Formula; Space group; System; Method; Result; measured
orthorhombic VPtNi; Imm2; (110)-oriented surface, film thickness 8.7 Å; PBE; surface energy 2.05 J/m2; -
cubic SrTiO3; Pm-3m; -; PBEsol; "lattice constant a 3.896 Å; density 5.153 g/cm³; mean distance to the nearest neighbour 2.109 Å; mean distance from Sr to its 12 nearest neighbours 2.755 Å"; a = 3.9 Å (single crystal, blue crystal, Ti3+ rich), density = 5.12 g/cm³ (293 K)